First-principles data

DFT-r2SCAN run on MgMoRuIr (F-43m) finished: V/N = 14.7 A^3/atom
DFT (LDA) run on ordered Ga₀.₂₅Al₀.₇₅N (P3m1), under an applied pressure of 15 GPa finished: V/N = 9.8 A^3/atom
DFT-HSE06 run on ZnCd₄STe₄ (R3m), -1% biaxial strain parallel to (11-20) finished: V/N = 31.6 A^3/atom
DFT-r2SCAN run on Hf₃Ru₄Si (Im-3m) finished: V/N = 15.6 A^3/atom